Computed values

formula	symmetry	system	functional	remark	result
rutile (TiO<sub>2</sub>)	-	substitutional Ni impurity at the Ti site, charge -2, spin 1, about D2h symmetry, nucleus: Ni with 6 O at 2.04 to 2.05 Å, part of the defect and with the most spin	PBEsol on HSE06 geometries	-	site spin magnetisation (Voronoi-cell integration) 1.489 electrons
VSi<sub>2</sub>	P6<sub>2</sub>22	He interstitial defect, most stable site, He taken from He gas	PBEsol on rescaled r2SCAN geometries	not checked against measurements	heat of solution without zero-point correction 4.91 eV; impurity solution energy after r2SCAN zero-point correction 5.03 eV
tetragonal (P42/nmc) HfO2 with La on 3.12% of the cation sites and H on 1.56% of the anion sites	-	stress-free, one quasi-random Hf31LaO63H cell	PBEsol	the same calculation in r2SCAN+rVV10 missed its lab check; the tetragonal cell is distorted, and is tetragonal only on average; the cell is held, and may deform if free; linear only in small fields; functionals disagree widely	mean static relative permittivity at constant strain 80.1; minimum principal value of the static relative permittivity tensor at fixed strain 20.1; second-largest principal static permittivity at constant strain 88.2; greatest principal value of the static relative permittivity tensor at zero strain change 132.1
reactant complex of the gas-phase ligand exchange ScCp2Cl + Al(CH3)3 → Sc(CH3)Cp2 + Al(CH3)2Cl	-	singlet	r2SCAN-D4//ωB97X-D3(BJ)	not checked against measurements	enthalpy at 298 K with respect to the infinitely separated reactants -33.3 kJ mol⁻¹
non-centrosymmetric orthorhombic Pca21 HfO<sub>2</sub> with Se on 1.56% of the anion positions	-	stress-free, Hf32O63Se cell	HSE06 on r2SCAN+rVV10 geometries	not checked against measurements	calculated E<sub>g</sub> (counting any defect levels) 4.59 eV
amorphous indium gallium zinc oxide with an atomic ratio of In:Ga:Zn = 2:3:1	-	Ga atom (bonded to 4 O; 3.59 Å from the defect) at interstitial H (charge -1; as H on metal; nearest metals Ga at 1.6 Å, In at 1.9 Å, Ga at 2.9 Å, In at 3.3 Å and Ga at 3.4 Å)	r²SCAN	such values missed their lab check; a learned potential made the glass; usually not the lowest form at this charge; includes a lasting rearrangement of the glass	⁷¹Ga quadrupolar coupling constant C_Q 17.2 MHz; EFG asymmetry parameter η 0.46
alpha-Al<sub>2</sub>O<sub>3</sub>	R-3c	H interstitial defect next to a substitutional Y impurity at the Al site, charge 0, spin 1/2, about C1 symmetry	DD-PBE0 on HSE06 geometries	this charge is never the stable one	total spin-up minus spin-down population of the Al atoms 0.01 electrons; total spin-up minus spin-down population of the H atoms 0.67 electrons; total spin-up minus spin-down population of the O atoms 0.32 electrons; total spin-up minus spin-down population of the Y atoms 0.00 electrons
the gas-phase dissociative electron attachment e⁻ + LaH(OEt)2 → LaH(OEt) + OEt⁻	-	-	CCSD(T)//ωB97X-D3(BJ)	not checked against measurements	E<sub>th</sub> (thermochemical, 0 K) 3.21 eV
hydroxylated wz-ZnO(0001) (5.6 μ-OH nm⁻²)	-	surface Zn atom (bonded to 4 O; 1.3 Å below the adsorbate-free surface's top heavy atom; one of 4 alike) beside intact adsorbed C2H4, coverage 0.92 per nm²	HSE06 ΔSCF on r2SCAN+rVV10 geometries	the slab has an unscreened polarization field; the slab's own field lowers the top's lines by roughly 0.2 eV against the substrate's; a bond of the surface opens	Zn 2p3/2 chemical shift referenced to the substrate's own Zn 2p3/2 line 0.46 eV
O-vacancy defect in a-InGaZnO<sub>4</sub> cooled at 3 K ps⁻¹	-	31 sampled sites that can trap electrons, Fermi level at the conduction band minimum	DD-PBE0	a learned potential made the glass; not checked against measurements	sites stable in the +2 charge state, as a share of all sites 23 %
WO(C<sub>2</sub>H<sub>5</sub>)F<sub>3</sub>* dissociation into WOF<sub>3</sub>* and C<sub>2</sub>H<sub>5</sub>* on W(110)	-	-	optB88-vdW//rev-vdW-DF2	the same calculation in rev-vdW-DF2 missed its lab check	activation energy from the adsorbed reactant 0.62 eV
amorphous ternary oxide containing gallium and zinc in a mole ratio of 5 to 1	-	O atom (neighbours Ga at 1.83 Å (which has 4 O), Ga at 1.87 Å (4 O), Ga at 1.89 Å (5 O)), defect-free, quenched sample 8, 1 eV broadening, energy scale calibrated to ZnO's measured peak	LAK with a full core hole on r2SCAN geometries	such values missed their lab check; a learned potential made the glass	O K-edge onset energy (σ = 0.25 Mb) 533.50 eV; absorption-weighted mean photon energy ⟨E⟩ at the O K edge from 528 to 548 eV 538.84 eV; O K-edge XAS peak position (1st of 2 peaks) 535.6 eV; position of the 2nd of 2 oxygen K-edge absorption peaks 546.0 eV
single Sr atom on freestanding 1T-ZrS<sub>2</sub> monolayer with one S vacancy in the top S layer	-	at its deepest site	r2SCAN+rVV10	-	height above the mid-plane of the sheet 3.23 Å; electrons lost by Sr according to Bader charge analysis 1.57 e; Hirshfeld magnetic moment of Sr 0.03 Bohr magnetons; net spin moment 2 Bohr magnetons; shortest Sr-S distance 2.73 Å; shortest Sr-Zr distance 3.78 Å
zircon-type HfSiO<sub>4</sub>	-	H interstitial defect next to a substitutional Al impurity at the Si site, in its lowest form at each charge	HSE06	the pair may not be bound; not checked against measurements	defect relaxation volume in charge state -2 at E<sub>F</sub> = E<sub>VBM</sub> 9.1 Å³; ΔV<sub>rel</sub> (q = -2, E<sub>F</sub> = E<sub>C</sub>) 1.2 Å³; slope of defect formation energy vs. (001) biaxial tensile strain, charge state -2, Fermi level at VBM -34 meV/%; lowest slope of formation energy vs. tensile strain among defect orientations, uniaxial stress along [100], charge -2, Fermi level at the valence band maximum -29 meV/%; formation energy change per unit tensile strain under [100] uniaxial stress, highest value over orientations, q = -2, E<sub>F</sub> at the valence band maximum -4 meV/%
one H atom on free-standing monolayer 1H-MoS2 with O in place of one S of the upper face	-	where it lands from above	HSE06-D3(BJ) on r2SCAN+rVV10 geometries	-	total magnetic moment 1 Bohr magnetons; m<sub>opp</sub>,max within the PAW sphere 0.11 Bohr magnetons; magnitude of the largest atomic moment in its PAW sphere 0.47 Bohr magnetons; calculated Γ-point energy gap E<sub>g</sub> in a supercell with 81 sheet atoms 0.48 eV
amorphous ternary oxide containing indium and zinc in a mole ratio of 5 to 1	-	O atom (bonded to 4 In; 2.77 Å from the defect) at interstitial H (charge -1; as H on metal; nearest metals In at 1.8 Å, In at 1.9 Å, In at 3.0 Å, In at 3.5 Å and Zn at 3.6 Å)	LAK on r2SCAN geometries	such values missed their lab check; a learned potential made the glass; usually not the lowest form at this charge	¹⁷O quadrupolar coupling constant C_Q 1.46 MHz